{"formula": "the gas-phase dissociation BCl(NMe2)2 → BCl(NMe2) + NMe2", "xc": "B2GP-PLYP-D3(BJ)//ωB97X-D3(BJ)", "remark": "not checked against measurements", "ΔE_diss(0 K) [eV]": 4.71}
{"formula": "bare Au(111)", "case": "ordered monolayer of the thiol C18H38S (R-SH → RS* + ½ H2, R = octadecyl), 4.58 molecules per nm², 1 per cell", "xc": "BEEF-vdW on rev-vdW-DF2 geometries", "remark": "not checked against measurements; without the herringbone reconstruction", "WF of the uncoated surface [eV]": 5.33}
{"formula": "hydroxylated m-ZrO2(-111) with 4.5 bridging OH/nm²", "case": "MoO2Cl2 adsorbed on a full inhibitor layer of acetylacetone (enol) (bound by Hacac + OH* → C5H7O2* + H2O; 3.0 per nm²), less one molecule per cell,, 1.33 nm² periodic slab model", "xc": "transition-state theory on r²SCAN+rVV10", "remark": "not checked against measurements; the reference layer relaxed to a lower form; with estimated vibrations", "Arrhenius activation energy E_a,des for desorption of the intact molecule, T = 400 °C [eV]": 1.33, "log₁₀ of the Arrhenius prefactor for desorption of the intact molecule, in s⁻¹, at 400 °C": 18.7, "log10(k_des/s⁻¹) for molecular desorption at 250 °C": 5.9, "log10(k_des/s⁻¹) for molecular desorption at 400 °C": 8.7, "log10(k_des/s⁻¹) for molecular desorption at 550 °C": 10.5}
{"formula": "Fd-3m Si with [Al_Si] = 1.5×10²¹ cm⁻³ (3.12% of lattice sites)", "case": "periodic dopants in charge state q = 0, undoped lattice parameters from r2SCAN, w/o SOC", "xc": "r2SCAN meta-GGA", "remark": "the same calculation in HSE06 missed its lab check", "calculated E_g(charged) − E_g(neutral) for the undoped host with as many holes in jellium [eV]": 0.032, "optical mass m_opt with the acceptors replaced by host atoms and jellium at the same hole count [m_e]": 0.396, "unscreened plasma energy of the undoped host at the same hole concentration with a jellium background [eV]": 2.32}
{"formula": "reaction Rh(acac)(cod)* + O* → Rh(cyclo[CCH2CH2CHCHCH2CH2CH])(acac)* + OH* on Rh(211)", "case": "acac: acetylacetonate, cod: 1,5-cyclooctadiene", "xc": "r²SCAN+rVV10//rev-vdW-DF2", "remark": "the same calculation in rev-vdW-DF2 missed its lab check; the slab's lower magnetic state isn't used", "activation energy E_a (reference: reactants adsorbed separately) [eV]": 1.16}
{"formula": "freestanding (101)-oriented HfO2 thin film 8 cation layers thick, cut from the ferroelectric orthorhombic Pca2_1 phase", "case": "polar axis c, with 1 × (O²⁻ added on the positive face and O²⁻ taken off on the negative face) per 36 Å² cell", "xc": "HSE06 on r²SCAN+rVV10 geometries", "remark": "not checked against measurements", "parent bulk phase energy with the monoclinic (P21/c) bulk set to zero [meV per cation]": 72.4, "ΔE_vac (P+ surface minus P− surface) [eV]": 1.42, "ΔIP vs. bare film (bulk VBM reference, mean of both surfaces) [eV]": -0.73}
{"formula": "interstitial Cl in amorphous In-Ga oxide (In:Ga = 1:2)", "case": "charge -1, as a chloride ion, with Cl bonded to Ga at 2.46 Å, Ga at 2.47 Å, In at 2.88 Å", "xc": "r2SCAN meta-GGA", "remark": "a learned potential made the glass", "highest harmonic vibrational frequency of the defect atoms (host fixed) [cm⁻¹]": 258, "atoms-in-molecules (AIM) charge on that chlorine atom [e]": -0.68}
{"formula": "thermal ALD of IrAl on Al/Ir-terminated IrAl(110) from IrCp(CO)2, then Al(CH3)3", "case": "doses: 10 Pa for 2 s then 100 Pa for 10 s, with 5 s purges", "xc": "a mean-field microkinetic model on rev-vdW-DF2 (worse than guessing on published processes)", "remark": "this model missed its lab check; the model has no sink for the precursor's carbon, so any that stays limits growth; no growth of IrAl, with solid C favoured; that may be false, as this functional puts deposition too far uphill; the co-reactant alone keeps depositing its own metal; not yet steady", "net Al GPC at 300 °C [atoms/nm²]": 0.00, "net Ir GPC at 300 °C [atoms/nm²]": 0.00}
{"formula": "CO2 on TiN(111) with surface NH groups at full coverage in the next nitrogen lattice positions", "case": "adsorbed as the whole molecule, 1.08 per square nanometre", "xc": "r²SCAN+rVV10", "remark": "an idealized termination; at best metastable, as a reacted form is lower in r2SCAN+rVV10", "nearest nonbonded approach of adsorbate C to surface H [Å]": 2.60, "largest change in d(C–O) from the free to the adsorbed molecule [Å]": 0.001}
{"formula": "amorphous In-Ga-Zn oxide (In:Ga:Zn = 5:1:3)", "case": "In atom (bonded to 5 O; to 6 O without the defect; 2.56 Å from the defect) at an O vacancy (charge +2; the missing O was bonded to 3 In; nearest metals In at 2.3 Å, In at 2.6 Å, In at 2.6 Å, Zn at 2.9 Å and In at 2.9 Å)", "xc": "r2SCAN meta-GGA", "remark": "not checked against measurements; a learned potential made the glass; without the cell's charged background, about 0.2 eV higher per unit of positive charge; with the core hole its sign may differ", "initial-state contribution to the In 1s binding energy shift from the average over In atoms in the defect-free film [eV]": 0.14, "initial-state indium 1s core-electron binding energy minus that of the same atom without the defect [eV]": 0.22}
{"formula": "a-InGaZnO4 cooled at a rate of 3 × 10¹² K/s", "case": "Ga atom (bonded to 4 O; 3.18 Å from the defect) at an O vacancy holding one H (charge -1; as H on metal; the missing O was bonded to 2 Ga and 2 Zn; nearest metals Zn at 1.3 Å, Zn at 1.6 Å, Ga at 2.3 Å, In at 2.8 Å and Ga at 3.2 Å)", "xc": "r2SCAN meta-GGA", "remark": "such values missed their lab check; a learned potential made the glass; it may ionize in a larger cell; metals trap two of the electrons, and in HSE06 such forms are almost never as stable as charge +1", "⁷¹Ga quadrupolar coupling constant C_Q [MHz]": 21.0, "quadrupolar asymmetry parameter η_Q": 0.76}
{"formula": "tetragonal Pt3Al", "sg": "P4/mbm", "xc": "RPBE//rev-vdW-DF2", "enthalpy of formation at 298 K (harmonic approximation) [eV/atom]": -0.689}
{"formula": "OH-terminated amorphous TiO2 (4.1 OH nm⁻²)", "case": "H2O adsorbed on a full inhibitor layer of acetylacetone (enol) (bound by Hacac + OH* → C5H7O2* + H2O; 2.0 per nm²), 1.46 nm² periodic slab model", "xc": "transition-state theory on rev-vdW-DF2//r²SCAN+rVV10", "remark": "r2SCAN+rVV10 missed its lab check on layers' densities and losses; one patch of a glass that a learned potential made", "Arrhenius activation energy E_a,des for desorption of the intact molecule, T = 250 °C [eV]": 0.55, "log10(k_des/s⁻¹) for molecular desorption at 150 °C": 9.3, "log10(k_des/s⁻¹) for molecular desorption at 250 °C": 10.6, "log10(k_des/s⁻¹) for molecular desorption at 350 °C": 11.4, "log10(k_des/s⁻¹) for molecular desorption at 450 °C": 12.0}
{"formula": "gas-phase reaction SiH3Et → SiH4 + C2H4", "xc": "ωB97M(2)//PBE0-D3(BJ)", "remark": "not checked against measurements", "reaction enthalpy at 298 K [kJ mol⁻¹]": 123.8}
{"formula": "uncovered (0001) face of ruthenium", "case": "Cl atom (in ClIn; bonded to In) of reacted InCl3 (split into ClIn (on Ru) and 2 × Cl (on Ru)), adsorbed at an areal density of 0.99/nm²", "xc": "PBEsol ΔSCF on r²SCAN+rVV10 geometries", "remark": "not checked against measurements; other products may be lower; a charge-transfer final state, so the main line may lie higher", "Cl 2p3/2 binding energy shift relative to Cl bonded to In in gas-phase InCl3 (work function of the adsorbate-free surface added) [eV]": -2.72}
{"formula": "clean ruthenium (0001) versus OH-terminated amorphous Ta2O5 (4.7 OH/nm²)", "case": "initial uptake of tricarbonyl(trimethylenemethane)ruthenium after the inhibitor acetylacetone (enol) (100 Pa; a full layer wherever it stays), precursor pressure of 10 Pa", "xc": "transition-state theory on optB88-vdW//r²SCAN+rVV10 (no better than guessing on published processes)", "remark": "r2SCAN+rVV10 missed its lab check on sticking probabilities; first steps on ideal surfaces, not a film's selectivity; one patch of a glass that a learned potential made; the limits are for a further step that takes 1 s or no time; the slab has a lower form; this approach missed its lab check on selectivity; uptake on Ru(0001) is rough", "lower bound on the base-10 logarithm of the uptake rate on Ru(0001) relative to Ta2O5 at 150 °C": 7.0, "orders of magnitude by which uptake on Ru(0001) is faster than on Ta2O5 at 150 °C, upper limit": 8.6}
{"formula": "gas-phase DEA reaction TaOCl3 + e⁻ → TaOCl2⁻ + Cl", "xc": "r²SCAN-D4//ωB97X-D3(BJ)", "remark": "not checked against measurements", "thermodynamic threshold (T = 0 K) [eV]": 3.23}
{"formula": "gas-phase reaction Mo(EtCp)(CO)2(NO) → Mo(CO)2(NO) + EtCp", "xc": "a collision-limit estimate on PBE0-D3(BJ)", "remark": "not checked against measurements", "log10(k∞,max/s⁻¹) at 200 °C": -31.7, "log10(k∞,max/s⁻¹) at 300 °C": -22.4, "log10(k∞,max/s⁻¹) at 400 °C": -15.9}
{"formula": "HF adsorbed on Si-terminated TiSi2(111) (Strukturbericht C54)", "xc": "rev-vdW-DF2", "remark": "this method missed its lab check", "E_ad (negative = bound) [eV]": -0.21}
{"formula": "perovskite SrTiO3/LaAlO3 (001) superlattice", "case": "alternating 3 and 1 cation layers, zero stress, space group P4bm, pseudocubic axes with a ≤ b", "xc": "DFT-LDA", "remark": "not checked against measurements", "cell parameter a [Å]": 3.815, "unit-cell dimension b [Å]": 3.815, "c-axis lattice constant [Å]": 3.858, "V_f.u. [Å^3]": 56.14, "mean angle subtended at a shared anion by adjacent octahedral cations [degrees]": 170.5}
{"formula": "Lu2AlSi2", "sg": "Immm", "case": "r²SCAN geometry, a < b < c setting", "xc": "HSE06 + Boltzmann transport with a constant mean free path", "remark": "the same calculation in r2SCAN missed its lab check; so anisotropic that a polycrystal's value can lie far from the mean", "apparent carrier density 1/(e·abs(⟨R_H⟩)) at 295 K [×10²² cm⁻³]": 1.52, "Hall-effect mobility at 295 K per nm of carrier mean free path [cm²/Vs]": 2.66}
{"formula": "hydroxylated (111)-oriented MgO slab with 13.1 bridged OH groups per nm²", "case": "Hf atom (bonded to 4 Cl, and to 3 O of the surface) of intact adsorbed HfCl4, adsorbed at an areal density of 1.09/nm²", "xc": "r²SCAN+rVV10", "shortest Hf–Cl bond length [Å]": 2.44, "largest bonded Hf–Cl distance [Å]": 2.52, "shortest adsorbate–surface Hf–O distance [Å]": 2.21, "Hf-O bond length to surface (max) [Å]": 2.27, "height above the topmost non-hydrogen atom of the adsorbate-free surface [Å]": 1.8}
{"formula": "wurtzite-type GaN with beryllium substituted on 8.33% and titanium on 8.33% of the cation sites", "case": "zero stress, one Ga40Be4Ti4N48 special quasirandom structure (SQS)", "xc": "r2SCAN meta-GGA", "remark": "not checked against measurements", "ε_⊥^S (static, E ⊥ c)": 10.50, "static relative permittivity ε_r along c at constant strain": 12.33}
{"formula": "tetragonal (P42/nmc) ZrO2 co-doped with 12.5 at.% Ga and 12.5 at.% Ta (cation basis)", "case": "zero stress, one Zr24Ga4Ta4O64 special quasirandom structure (SQS)", "xc": "DFT-LDA", "remark": "not checked against measurements; the tetragonal cell is distorted, and is tetragonal only on average", "average high-frequency dielectric constant ε_∞": 5.50}